{"compound": "ZrO2", "space_group": "P42/nmc", "system": "As on Zr's site, in the growth that favours it most, with chemical potentials relative to the elements of -0.67 eV for As and -7.84 eV for Zr", "method": "r2SCAN with HSE06 band edges", "remark": "not checked against measurements", "defect formation energy at the valence band maximum (q = +1) [eV]": -2.19, "defect formation energy at the valence band maximum (q = 0) [eV]": 2.02, "defect formation energy at the valence band maximum (q = -1) [eV]": 4.59, "defect formation energy E^f for a mid-gap Fermi level [eV]": 0.67}
{"compound": "4H-SiC", "space_group": "P63mc", "system": "interstitial P, in the growth that favours it most, with chemical potentials relative to the elements of 0 eV for P", "method": "r2SCAN with HSE06 band edges", "remark": "a lower state may be missing; an unsure finite-size correction; not checked against measurements", "defect formation energy at the valence band maximum (q = +3) [eV]": 4.90}
{"compound": "arsenic(III) selenide (As2Se3)", "space_group": "C2/m, No. 12", "system": "point defect In_As, on the 4i site with 6 Se neighbours at a mean 2.68 Å, in the growth that favours it most, with chemical potentials relative to the elements of -1.37 eV for In and 0 eV for As", "method": "r2SCAN+rVV10 with HSE06 band edges", "remark": "not checked against measurements", "defect formation energy at the valence band maximum (q = 0) [eV]": 0.03, "defect formation energy E^f for a mid-gap Fermi level [eV]": 0.03}
{"compound": "A-type lanthanum(III) oxide", "system": "point defect Ta_i, in the growth that favours it most, with chemical potentials relative to the elements of 0 eV for Ta", "method": "r2SCAN with HSE06 band edges", "remark": "a lower state may be missing; not checked against measurements", "defect formation energy at the valence band maximum (q = +3) [eV]": -6.01, "defect formation energy at the valence band maximum (q = +2) [eV]": -2.39, "defect formation energy at the valence band maximum (q = +1) [eV]": 1.41}
{"compound": "c-elemental silicon", "system": "point defect Zr_Si, in the growth that favours it most, with chemical potentials relative to the elements of -1.99 eV for Zr and 0 eV for Si", "method": "r2SCAN with HSE06 band edges", "remark": "not converged with the cell's size; not checked against measurements", "defect formation energy at the valence band maximum (q = +1) [eV]": 3.69}
{"compound": "rhombohedral molybdenum(IV) sulfide", "system": "point defect Ru_i, in the growth that favours it most, with chemical potentials relative to the elements of 0 eV for Ru", "method": "r2SCAN+rVV10 with HSE06 band edges", "remark": "a lower state may be missing; an unsure finite-size correction; not checked against measurements", "defect formation energy at the valence band maximum (q = +3) [eV]": 2.06}
{"compound": "B-tantalum(V) oxide", "system": "point defect Ti_i, in the growth that favours it most, with chemical potentials relative to the elements of -1.77 eV for Ti", "method": "r2SCAN with HSE06 band edges", "remark": "a lower state may be missing; the defect may not keep this charge in a larger cell; not checked against measurements", "defect formation energy at the valence band maximum (q = -1) [eV]": 6.24}
{"compound": "beta-Si3N4", "space_group": "P63/m", "system": "Pt on Si's site, with the pure elements as reservoirs", "method": "hybrid DFT (HSE06)", "remark": "a hybrid suits this metal reservoir poorly; not checked against measurements", "defect formation energy at the valence band maximum (q = -3) [eV]": 17.82, "defect formation energy at the valence band maximum (q = -4) [eV]": 22.17}
{"compound": "GaAl7N8", "space_group": "Cm", "system": "Ni on Al's site, an ordered alloy, on the 2a site with 4 N neighbours at a mean 1.90 Å, in the growth that favours it most, with chemical potentials relative to the elements of -0.66 eV for Ni and -2.23 eV for Al", "method": "r2SCAN with HSE06 band edges", "remark": "not checked against measurements", "defect formation energy at the valence band maximum (q = +2) [eV]": 2.66, "defect formation energy at the valence band maximum (q = +1) [eV]": 2.73, "defect formation energy at the valence band maximum (q = 0) [eV]": 3.41, "defect formation energy at the valence band maximum (q = -1) [eV]": 5.96, "defect formation energy at the valence band maximum (q = -2) [eV]": 10.68, "defect formation energy E^f for a mid-gap Fermi level [eV]": 3.34}
{"compound": "sinoite (disilicon dinitride oxide)", "system": "point defect B_i, with the pure elements as reservoirs", "method": "hybrid DFT (HSE06)", "remark": "a lower state may be missing; not checked against measurements", "defect formation energy at the valence band maximum (q = -1) [eV]": 7.90, "defect formation energy at the valence band maximum (q = -2) [eV]": 13.24, "defect formation energy at the valence band maximum (q = -3) [eV]": 19.17}
{"compound": "germanium-I", "system": "point defect Cl_i, in the growth that favours it most, with chemical potentials relative to the elements of -1.37 eV for Cl", "method": "r2SCAN with HSE06 band edges", "remark": "an unsure finite-size correction; a lower state may be missing; not converged with the cell's size; not checked against measurements", "defect formation energy at the valence band maximum (q = -1) [eV]": 4.77}
{"compound": "ordered Ge0.25Si0.75", "space_group": "P-4m2, No. 115", "system": "point defect Ba_Ge, an ordered alloy, in the growth that favours it most, with chemical potentials relative to the elements of -1.87 eV for Ba and 0 eV for Ge", "method": "r2SCAN with HSE06 band edges", "remark": "not converged with the cell's size; not checked against measurements", "defect formation energy at the valence band maximum (q = 0) [eV]": 5.23, "defect formation energy at the valence band maximum (q = -1) [eV]": 5.83, "defect formation energy at the valence band maximum (q = -2) [eV]": 6.79, "defect formation energy E^f for a mid-gap Fermi level [eV]": 5.23}